Relaxed structures from a DFT study of the reaction Si3H8* → SiH3SiHSiH3* + H* on Si-terminated tetragonal WSi2(112) precovered with 14.5 F per nm²

They can include metastable forms and reference structures, such as a clean host or a free molecule. Learned potentials proposed many of the starting structures, and made any amorphous part.

A slab (F18Si60W24), relaxed in rev-vdW-DF2 with the first 48 atoms held:
102
Lattice="12.8777 0 0 -3.2607 9.6582 0 0 0 27.5" pbc="T T F"
Si 3.079 3.092 6
Si 9.518 3.092 6
Si -0.154 6.311 6
Si 6.285 6.311 6
Si 3.051 9.531 6
Si 9.49 9.531 6
Si 5.51 2.3 6.67
Si 11.949 2.3 6.67
Si 2.276 5.519 6.67
Si 8.715 5.519 6.67
Si -0.957 8.739 6.67
Si 5.482 8.739 6.67
W 1.479 1.485 7.322
W 7.918 1.485 7.322
W 4.685 4.705 7.322
W 11.124 4.705 7.322
W 1.451 7.924 7.322
W 7.89 7.924 7.322
Si 3.887 0.671 7.973
Si 10.326 0.671 7.973
Si 0.654 3.89 7.973
Si 7.093 3.89 7.973
Si 3.86 7.109 7.973
Si 10.299 7.109 7.973
Si 3.085 3.098 8.643
Si 9.524 3.098 8.643
Si -0.148 6.317 8.643
Si 6.29 6.317 8.643
Si 3.057 9.537 8.643
Si 9.496 9.537 8.643
W 5.493 2.283 9.294
W 11.932 2.283 9.294
W 2.26 5.503 9.294
W 8.699 5.503 9.294
W -0.973 8.722 9.294
W 5.465 8.722 9.294
Si 1.462 1.468 9.946
Si 7.901 1.468 9.946
Si 4.668 4.688 9.946
Si 11.107 4.688 9.946
Si 1.435 7.907 9.946
Si 7.874 7.907 9.946
Si 3.893 0.676 10.616
Si 10.332 0.676 10.616
Si 0.66 3.896 10.616
Si 7.099 3.896 10.616
Si 3.866 7.115 10.616
Si 10.304 7.115 10.616
W 9.495 3.083 11.245
W -0.175 6.287 11.19
W 6.276 6.293 11.246
W 9.471 9.515 11.239
W 3.077 3.095 11.29
W 3.042 9.517 11.256
Si 5.46 2.27 11.872
Si 5.449 8.663 11.933
Si 2.259 5.532 11.974
Si -1.001 8.719 12.001
Si 11.87 2.265 12.059
Si 8.685 5.462 12.085
Si 1.43 1.458 12.504
Si 7.938 1.458 12.524
Si 4.7 4.701 12.526
Si 11.138 4.753 12.546
Si 7.894 7.911 12.475
Si 1.427 7.899 12.733
W 10.301 0.648 13.247
W 3.902 0.694 13.156
W 0.694 3.949 13.17
W 3.929 7.121 13.197
W 7.086 3.872 13.257
W 10.342 7.199 13.259
Si -0.151 6.293 13.709
Si 2.852 2.794 13.85
Si 5.887 1.953 14.258
Si 2.837 9.267 14.291
Si 5.672 5.75 14.446
Si 8.813 8.88 14.444
Si 5.355 8.888 14.536
Si 8.944 2.453 14.57
F -0.391 3.156 14.995
F 0.265 0.848 15.149
Si 11.643 1.704 15.06
Si 1.885 4.931 15.114
Si 8.142 5.119 15.118
F 9.541 6.041 15.099
F 2.826 6.286 15.133
F -0.285 9.477 15.063
F 10.018 3.61 15.161
F 7.159 6.597 15.233
F 3.24 3.8 15.43
Si -1.238 8.128 15.367
F 2.381 8.89 15.813
F 5.18 5.373 15.941
F 8.365 1.927 15.99
F 8.439 8.554 15.977
F -0.172 7.143 16.109
F 5.408 8.679 16.128
F 11.261 1.704 16.601
F 1.277 4.874 16.574
F 8.081 4.738 16.656
F -1.993 8.625 16.678
